First-principles data

HSE06 ΔSCF on r²SCAN+rVV10 geometries run on α-cristobalite SiO2(101) with 4.9 single silanols per nm², O atom (in Cl2OV; bonded to V; accepting an H bond from O) of the adsorbed product of the step O-H* + VOCl3 → O-VOCl2* + HCl, coverage 0.61 per nm² (remark: not checked against measurements; the product may have lower forms) finished: chemical shift ΔEb of the oxygen 1s binding energy relative to oxygen bonded to vanadium in VOCl₃ vapour = -0.75 eV
ωB97X-D3(BJ) run on transition state of the gas-phase oxidative addition RhCp + CH3OH → RhH(CH3O)Cp, S = 1 pathway finished: absolute frequency of the imaginary mode = 1182 cm⁻¹, q_Hirshfeld (first reactant fragment) = 0.14 e, excess of spin-up over spin-down electrons on the first reactant's atoms = 1.72
r²SCAN run on a-InGaZnO (In:Ga:Zn = 3:1:1), O atom (bonded to 2 In and 1 Ga at 1.86 to 2.16 Å), defect-free, melt-quenched sample 2 (remark: such values missed their lab check; a learned potential made the glass) finished: C_Q(¹⁷O) = 2.08 MHz, asymmetry ηQ of the quadrupole coupling tensor = 0.42
transition-state theory on r²SCAN+rVV10 run on amorphous SiOCN containing 11 atomic percent hydrogen (modeled as Si₄₀O₄₀N₁₈C₁₀H₁₄), reaction Si-N + HF → Si-F + H-N of one molecule with one Si-N bond, one site picked for a low product, d(Si–N) = 1.75 Å, CN(attacked Si) = 2 O + 2 N, CN(leaving N) = 3 Si, ∠Si–N–Si = 125° and 126° to this bond (remark: not checked against measurements; the glass is a bond-switching model; may be several orders of magnitude too high; no tunnelling or back reaction) finished: log10 of the rate constant in s⁻¹ from the pre-reaction complex at 25 °C = -2.6, common logarithm of the rate per bond in s⁻¹ at sorption equilibrium with 1 bar of gas at 25 °C = -2.8
r²SCAN-D4/SMD//B3LYP-D4 run on the aqueous oxidation of the Ge-Ge bond of Ge(GeH3)(SiH3)(OH)-GeH3 (a cluster model of SiGe) by H2O2, 3 further explicit waters, etchant at 1 mol/L, multistep oxidation (remark: this method missed its lab check) finished: ΔGRC relative to isolated reactants (T = 25 °C) = 17.2 kJ/mol, Gibbs energy of the addition intermediate at 25 °C measured from the isolated reactants = 99.2 kJ/mol, ΔG(25 °C) for separated reactants → TS2 (Ge–Ge and O–O cleavage with Ge–O formation and H transfer) = 104.0 kJ/mol, G(product complex) − G(separated reactants) at 25 °C = -346.1 kJ/mol
ωB97M-V/C-PCM//B3LYP-D4 with no outer waters run on complex formation equilibrium C₃H₄N₂ + [Hg(H₂O)₆]²⁺ ⇌ [Hg(C₃H₄N₂)(H₂O)₅]²⁺ + H₂O in aqueous medium, ligand, in any protonation state: pyrazole (remark: the same calculation in ωB97M-V/SMD missed its lab check) finished: log stability constant (log₁₀ K) at 25 °C = 6.6
r²SCAN+rVV10 run on NH₂/NH-terminated β-Si₃N₄(0001) (6.0 NH₂/nm², 6.0 NH/nm²), etch step (*N)2(*NH)Ge(NH2) + HF(g) → (*N)2(*NH)GeF + NH3(g) (HF replacing NH2; Ge in place of the reacting Si atom), 1.50 nm² surface cell (remark: this method missed its lab check on barriers; a higher saddle may lie on the way; the saddle covers only a later part of the step; the saddle covers only part of the step) finished: backward barrier from the surface-bound products = 1.09 eV
PBE0-D3(BJ)/SMD//B3LYP-D4 run on Si(OH)₃-NH₂ + 2 HF reaction in water (Si–N cleavage, silicon nitride cluster model), 1 M pre-complexed etchant, +3 explicit H2O, associative route (remark: this method missed its lab check; ωB97M-V's Si-N barriers are far below those from measured etch rates) finished: activation free energy at 25 °C (largest rise from the reactants or any earlier minimum) = 18.7 kJ/mol, common logarithm of the transition-state theory (TST) rate per bond per second with 1 molar pre-associated etchant at 25 °C = 9.5
harmonic transition-state theory on rev-vdW-DF2 run on decomposition of *HCOOH to *HCO and *OH on CO-modified Rh(111) (CO coverage 6.0 nm⁻²), surface cell area 1.01 nm² (remark: this method missed its lab check on clean surfaces' barriers; the barrier may be too high, as the path starts above the reactants' lowest state; any barrier to entering the layer is left out) finished: log10 γ (reaction probability per gas-phase collision with the surface, no blocking by the layer, 300 °C) = -2.5
a mean-field microkinetic model on rev-vdW-DF2 (worse than guessing on published processes) run on thermally driven ALD of RuSi (pulse order: RuH₂(PF₃)₄, Si₃H₈) on the CsCl-type RuSi(110) surface terminated by ruthenium and silicon, doses: 10 Pa for 2 s then 100 Pa for 10 s, with 5 s purges (remark: this model missed its lab check; growth from the precursor alone may be false; self-limited growth, off the film's composition; the precursor alone deposits more if its residues can form a compound; growth that counts as self-limited may still rise with the dose) finished: net Ru growth per cycle at 300 °C = 3.0 atoms/nm², net Si growth per cycle at 300 °C = 4.5 atoms/nm², net Ru growth per cycle at 400 °C = 3.6 atoms/nm², net Si growth per cycle at 400 °C = 5.5 atoms/nm²
r²SCAN+rVV10 on rev-vdW-DF2 geometries run on bare Cu2O(111), ordered monolayer of the carboxylic acid C13H26O2 (R-COOH → RCOO* + H*, R = dodecyl, H* on a surface anion), 4.84 molecules per nm², 3 per cell (remark: this kind of calculation missed its lab check; such changes were mostly too negative; a non-stoichiometric surface may be more stable; not every molecule is bonded to the surface; protons moved, so the layer isn't quite the equation's product; includes a rearrangement of the surface) finished: work function shift ΔΦ on coating (vacuum-level step, excluding band bending) = -1.57 eV
r²SCAN+rVV10//rev-vdW-DF2 run on Ti(NH₃)Cl₃* → Ti(NH₃)Cl₂* + Cl* on N/Ti-terminated TiN(100) (remark: this method puts whole depositions too far uphill) finished: ΔE of reaction with adsorbates at infinite separation = 0.72 eV
RPBE//rev-vdW-DF2 run on reaction Ti(cyclo[CCHCHCHCHCH])(C6H6)* → Ti(C6H6)* + cyclo[CCHCHCHCHCH]* on Si-terminated C49-TiSi2(021) (axes a < c < b) finished: forward barrier Ea,fwd, referenced to the adsorbed reactant = 0.27 eV
r²SCAN on HSE06 geometries run on monoclinic HfO2 in P21/c, Cu on Hf's site, charge 0, spin 1/2, about C1 symmetry, nucleus: O with 2 Hf at 2.06 to 2.09 Å and 1 O at 2.35 Å, with the most spin (remark: a lower, rearranged state exists) finished: ¹⁷O quadrupolar coupling constant CQ = -11.9 MHz, Voronoi atomic spin population ρ = 0.716 electrons
ωB97M-V//ωB97X-D3(BJ) run on gas-phase EI fragmentation SiF₃(NiPr₂) + e⁻ → [SiF₂(NiPr₂)]⁺ + F + 2e⁻ (remark: not checked against measurements) finished: thermochemical threshold at 0 K = 13.63 eV
HSE run on wurtzite ZnO in P63mc, P on Zn's site, in its lowest form at each charge (remark: not checked against measurements) finished: strain derivative of the defect formation energy, dE_f/dε, for biaxial tension in the (001) plane, q = +3, EF at the VBM = -153 meV/%, strain derivative of the defect formation energy under uniaxial tension along [100], charge state +3, Fermi level at the VBM = -43 meV/%
DFT-LDA run on a 3-layer stack of MoSi2N4 in AbBcBbA BaAcAaB AbBcBbA stacking, sites lettered from the bottom, anions in capitals (remark: not checked against measurements) finished: a (fixed at the monolayer value) = 2.878 Å, electrostatic potential of the top vacuum region relative to the bottom one = 0.0 mV, out-of-plane 2D polarization (positive upward) = 0.000 pC/m
r²SCAN+rVV10 run on clean (2×2)-reconstructed GaN(0001) with gallium adatoms, reaction PH3(g) → PH2* + H* (dissociative adsorption; PH2 goes to the Ga rest atom and H to the Ga adatom) at an adatom and the nearest rest atom (bare Ga and bare Ga), 1.05 nm² surface cell (remark: this method missed its lab check on barriers) finished: surface reaction barrier from the adsorbed reactant, E_act = 0.72 eV, apparent activation energy (TS relative to the separated reactants) = -0.58 eV, ΔE‡_rev = 1.08 eV
r²SCAN run on amorphous In-Ga oxide (In:Ga = 2:1), O atom (bonded to 3 In and 1 Ga; 2.67 Å from the defect) at interstitial H (charge +1; as a hydroxyl; nearest metals In at 2.5 Å, In at 2.6 Å, Ga at 2.6 Å, In at 2.6 Å and In at 2.7 Å) (remark: such values missed their lab check; a learned potential made the glass) finished: C_Q(¹⁷O) = 3.64 MHz, asymmetry ηQ of the quadrupole coupling tensor = 0.36
RPBE//rev-vdW-DF2 run on Mo(HF)(NH)* → Mo(NH)* + HF* on the Mo/N-terminated β-Mo₂N(001) surface (remark: this method puts whole depositions too far uphill; the program warned about an electronic state) finished: ΔE of reaction with adsorbates at infinite separation = 0.18 eV
PBE0-D3(BJ)//ωB97X-D3(BJ) run on gaseous NiCl2(py), name: dichloro(pyridine)nickel (remark: the singlet is spin-contaminated, so the true gap is probably about twice this) finished: ΔE_elec(singlet − triplet) = 0.48 eV
DD-RSH-CAM run on Pb₂ZrTiO₆ (PZT 50/50) in R3m, phosphorus incorporated on the zirconium sublattice (P_Zr) (remark: this charge state isn't settled) finished: shortest P–O separation, defect charge +1 = 1.53 Å, displacement of P from the lattice site in charge state +1 = 0.59 Å, shortest P–O separation, defect charge 0 = 1.52 Å, displacement of P from the lattice site in charge state 0 = 0.59 Å, shortest P–O separation, defect charge -1 = 1.60 Å, displacement of P from the lattice site in charge state -1 = 0.46 Å
ωB97M-V//ωB97X-D3(BJ) run on gaseous BH2Et, name: ethylborane finished: change in cation energy upon geometry optimization from the neutral structure = -1.13 eV
CCSD(T)//ωB97X-D3(BJ) run on gas-phase dissociative ionization e⁻ + TaEtCl2 → TaEtCl + Cl⁺ + 2 e⁻ (remark: not checked against measurements; a ground state's spin is unsure; spin-contaminated) finished: thermochemical threshold at 0 K = 17.59 eV
RPBE-D3//r²SCAN+rVV10 run on WOCl₄ adsorbed on the clean, buckled-dimer Ge(100)-p(2×2) surface, coverage 0.78 per nm², reacted: split into WOCl3 (on Ge) and Cl (on Ge), 1 W-Cl bond opened (remark: the same calculation in r2SCAN+rVV10 missed its lab check; other products may be lower) finished: E_ads for reactive adsorption from the gas phase (negative if exothermic) = -2.08 eV
ωB97M-V//ωB97X-D3(BJ) run on gas-phase oxidative addition RhCp + HI → RhHCpI (remark: this method missed its lab check on activation energies) finished: TS enthalpy relative to isolated reactants (triplet surface, T = 298 K) = -60.6 kJ/mol
DD-RSH-CAM run on GeSi3 in P-4m2, Pd on Ge's site, an ordered alloy (remark: a charge may not be stable; this method missed its lab check) finished: lowest thermodynamically stable charge state = -1 e
r²SCAN+rVV10 run on one Mg atom on free-standing monolayer InSe with one Se vacancy in the upper face, where it lands from below finished: net atomic charge of Mg from Bader analysis = 1.63 e, μ_Mg (Hirshfeld) = 0.00 Bohr magnetons, M_tot = 0 Bohr magnetons, shortest Mg–Se distance d_min = 2.46 Å
ωB97X-D3(BJ) run on an intermediate of the gas-phase ligand exchange MoO2F2 + AlI3 → MoO2FI + AlFI2, singlet, with both the old and the new bonds finished: Mo–F distance (bond broken in the reaction) = 2.24 Å, Mo–F Mayer BO (bond cleaved in the reaction) = 0.24, Al–I distance (bond broken in the reaction) = 2.64 Å, Al–I Mayer BO (bond cleaved in the reaction) = 0.55, Mo–I distance (bond formed in the reaction) = 2.72 Å, Mayer bond order of the new Mo–I bond made by the reaction = 0.84
PBEsol ΔSCF on r²SCAN+rVV10 geometries run on clean Cu(111) surface, C atom (in CO; bonded to O, and to 3 Cu of the surface) of reacted COS (split into CO (on Cu) and S (on Cu)), adsorption density 1.14 nm⁻² (remark: not checked against measurements; other products may be lower) finished: ΔBE(C 1s) vs. C bonded to O and S in COS(g), bare-surface work function added = -4.51 eV
r²SCAN+rVV10 run on hydrogenated amorphous carbon (a-C:H) with 36% H (modelled as C96H54), one H2 molecule, at one cell's lowest site, centred 2.41 Å from the nearest atom of the undisturbed glass, closest contact H to H 2.23 Å, at rest (remark: the glass is a bond-switching model) finished: guest harm. vib. freq. (highest, glass fixed) = 4320 cm⁻¹, ω_harm of the guest (2nd highest mode, fixed host) = 360 cm⁻¹, harmonic wavenumber ν̃ of the 3rd highest guest mode in a rigid glass matrix = 330 cm⁻¹, 4th highest guest harmonic frequency in the frozen-host approximation = 230 cm⁻¹, 5th highest guest harmonic frequency in the frozen-host approximation = 170 cm⁻¹, 6th highest guest harmonic frequency in the frozen-host approximation = 170 cm⁻¹
r²SCAN+rVV10 run on clean CoSi₂(111) surface with Si–Co–Si trilayer termination, Si atom (bonded to O and 3 C) of intact adsorbed SiMe3(OH), adsorption density 0.91 nm⁻² finished: internuclear distance of the silicon-oxygen bond = 1.75 Å, Si-C bond length (min) = 1.84 Å, maximum Si–C bond length = 1.85 Å, vertical offset Δz from the highest non-H atom of the pre-adsorption surface = 3.3 Å